{"compound": "FeNiSbAs", "space_group": "Pmn21", "method": "r2SCAN", "net magnetic moment μ [μB/atom]": 0.4}